Al(CH3CH(CH2)CH3)2F adsorbate on the Al-terminated ZrAl3(110) surface (D0₂₃ structure) by detailed balance with unit sticking on optB88-vdW//rev-vdW-DF2 (remark: the same calculation in rev-vdW-DF2 missed its lab check on binding energies; some starts fell apart, so it may be short-lived) -> log10(k_des/s⁻¹) at 200 °C 0.1, log10(k_des/s⁻¹) at 300 °C 3.4, log10(k_des/s⁻¹) at 400 °C 5.6
clean m-ZrO2(-111), F atom (bonded to B, and to Zr of the surface; one of 2 alike) of intact adsorbed BF3, areal coverage of 0.75 per square nanometer by HSE06 ΔSCF on r2SCAN+rVV10 geometries (remark: its lab check passed, but had no case like this) -> F 1s binding energy (referenced to the vacuum level of the adsorbate-free surface, calibrated to one measured line) 691.12 eV
amorphous In-Zn oxide (In:Zn = 2:1), O atom (bonded to 2 In and 2 Zn; 3.70 Å from the defect) at an O vacancy (charge +2; the missing O was bonded to 3 In; nearest metals In at 1.9 Å, In at 2.2 Å, In at 2.5 Å, In at 3.0 Å and In at 3.2 Å) by LAK on r2SCAN geometries (remark: such values missed their lab check; a learned potential made the glass) -> electric quadrupole coupling constant C_Q of the O-17 nucleus -2.97 MHz
clean (2×2)-reconstructed InN(000-1) with indium adatoms, reaction Ga(C2H5)3(g) → Ga(C2H5)2* + C2H5* (dissociative adsorption; Ga(C2H5)2 goes to the N rest atom and C2H5 to the In adatom) at an adatom and the nearest rest atom (bare In and bare N), 1.30 nm² supercell by r2SCAN+rVV10 (remark: this method missed its lab check on barriers; a barrierless path may exist; a lower path may exist) -> activation energy from the adsorbed state 0.04 eV, E_TS − E(separated reactants) -2.51 eV, reverse reaction barrier 0.94 eV
scandium-doped HfO2 in the polar Pca2_1 phase, Sc on 6.25% of cation sites with compensating V_O on 1.56% of O sites, in-plane cell vectors of the polar phase's (001) plane scaled by +1% biaxial strain, own orientation of lowest energy, one special quasi-random Hf30Sc2O63 cell by HSE06 on r2SCAN+rVV10 geometries (remark: not checked against measurements) -> energy relative to the polar orthorhombic Pca2_1 film -3.1 meV per formula unit
gas-phase protolysis NiCp(NO) + N2H4 → Ni(NH2NH)(NO) + CpH by r2SCAN-D4//ωB97X-D3(BJ) (remark: the same calculation in ωB97M-V missed its lab check on transition metals' reaction enthalpies; spin-contaminated) -> heat of reaction ΔH at 298 K 148.1 kJ mol⁻¹
lanthanum-doped, cation-deficient Zn0.67Mg0.33O, hexagonal BN-like polymorph with planarity enforced, 8.33% dopant and 4.17% compensating vacancies on cation sites, zero external stress, random alloy modelled by one Zn26Mg16La4O48 SQS by r2SCAN+rVV10 -> ECN of Zn 4.5, mean bond length of zinc atoms 2.043 Å, ECN of Mg 4.6, mean bond length of magnesium atoms 2.034 Å, ECN of La 4.5, mean bond length of lanthanum atoms 2.297 Å
tetragonal TiSrO3 (I4/mcm, no. 140), substitutional Cu impurity at the Ti site, total spin moment of 2 μB in the -1 charge state and 1 μB in the -2 charge state by r2SCAN + one-dimensional multiphonon theory with HSE06 coupling (remark: depends on the cell's size; may include a distortion of the host itself; from an extrapolated curve; depends on where the coupling is taken; such values missed their lab check badly, and real capture can be far faster) -> electron capture cross section by direct multiphonon emission at room temperature for the defect in charge state -1 1.7e-15 cm²